Calculated properties

AM05 predicts that a (100)-oriented surface of indium lead telluride (InPb₄Te₅) (space group I4/mmm) (t_film = 6.8 Å) (remark: doubtful) has a density of states within about 0.2 eV of the Fermi level of 0.269 states/eV per atom.
revPBE+D3(BJ) predicts that Ba4Mg2In2Si3Ge (space group Fmm2) has a theoretical band gap of 0.0 eV.
DFT (r2SCAN) predicts that the ZnGeN₂ (010) surface (space group P2₁/c) (t_film = 15.9 Å) has an electron affinity of 4.2 eV.
DFT-PBEsol predicts that the (11-20) surface of delafossite CuGaO2 (space group R-3m) (8.9 Å film) has an electron affinity of 4.1 eV.
r2SCAN0 gives Ti₂GeO₆ (space group C2) a theoretical band gap of 6.5 eV.
DFT (r2SCAN) gives the MnP-type NiSi (001) surface (t_film = 8.4 Å) a work function of 4.5 eV. Experiment gives NiSi (Pnma) a work function of 4.82 eV.
PBE0@PBE gives the (11-20) surface of BaHfS3 (space group P3m1) (4.4 Å film) a theoretical band gap of 4.6 eV.
rSCAN gives a neutral silicon monovacancy (next to 3 Ge and 1 Si) in GeSi₃ (space group P3m1) (36 atoms per supercell) a theoretical gap between filled and empty levels of 0.000 eV.
PBE+D3(BJ) predicts that a neutral interstitial copper atom in Pt₄SSe₃Te₄ (space group P3m1) (36 atoms per supercell) has a largest shift of a host atom of 0.153 Å.
MACE-MPA-0+D3(BJ) (machine-learned potential) gives In3GaSe4 (space group Pm) a lowest optical phonon at the zone centre (negative if imaginary) of 45.90 cm⁻¹.
PET-MAD-S 1.6 (machine-learned potential) gives a sheet of Y4C4IBr3 an energy of mixing from YCI and YCBr as such sheets of 1.105 meV/atom.
DFT-PBEsol gives InAl₂PAs₂ (space group Cm) a shortest distance between two atoms of 2.370 Å.
DFT (r2SCAN) gives a (11-20)-oriented surface of lithium cadmium phosphide (Li₄CdP₂) (space group R-3m) (t_film = 4.4 Å) (remark: doubtful: it includes the strain energy of another functional's geometry) a surface energy of 0.5 J/m².
PBE+D3(BJ) gives Ge₃Si₃N₈ (space group Pm) a theoretical widest gap near the Fermi level of 3.395 eV and a theoretical gap between filled and empty levels of 3.395 eV.
DFT-PBEsol gives zinc cadmium titanium oxide (ZnCdTi₂O₆) (space group R3) a density of 5.589 g/cm³, a mean distance to the nearest neighbour of 1.926 Å, a lattice constant a of 5.164 Å, a lattice constant c of 14.26 Å, a mean distance from Zn to its 6 nearest neighbours of 2.143 Å and a mean distance from Cd to its 6 nearest neighbours of 2.296 Å.
PBE+D3(BJ) gives Sn substituting for In in InGa3Se4 (space group P21/m) (1 in 4) a lattice constant a of 6.690 Å, a lattice constant b of 3.835 Å, a lattice constant c of 16.13 Å, a mean distance from the doped site to its 4 nearest neighbours of 2.697 Å and a change in volume per atom of 0.482 %.
DFT-PBEsol gives a (001)-oriented surface of cobalt platinum silicide (CoPtSi₂) (space group P2₁) (t_film = 14.4 Å) a density of states within about 0.2 eV of the Fermi level of 0.352 states/eV per atom.
PBEsol+D3(BJ) gives a (0001)-oriented surface of Au-Ag compound Au₂Ag (space group P-3m1) (t_film = 21.1 Å) a surface energy of 1.6 J/m².
rev-vdW-DF2 gives a neutral Mo interstitial in 2H-MoSe2 (space group P63/mmc) (24-atom cell) a largest shift of a host atom of 0.161 Å.
DFT-PBE predicts that magnesium zinc tin oxide (Mg₃ZnSn₂O₈) (space group Pm) has a mean electron mass of 0.27 electron masses.
PBE+D3 predicts that a (11-20)-oriented surface of indium aluminum zinc oxide (InAlZnO₄) (space group R3m) (t_film = 6.6 Å) (remark: doubtful: it includes the strain energy of another functional's geometry) has a surface energy of 1.3 J/m².
DFT (r2SCAN) predicts that the Ir-Co-Cu-Al compound IrCo₂CuAl₄ (space group R-3m) (remark: doubtful) has a density of states within about 0.4 eV of the Fermi level of 0.460 states/eV per atom.
r2SCAN+D3(BJ)-ATM predicts that the chalcopyrite CuAlSe₂ (110) surface (t_film = 10.0 Å) has an ionization potential of 5.5 eV.
MACE-MPA-0 (machine-learned potential) predicts that a chlorine-on-nitrogen substitution (next to 2 Hf and 4 Zr) in hafnium zirconium nitride (HfZr₄N₅) (space group I4/m) (1 of 20 replaced) has a substitution energy of 4.0 eV.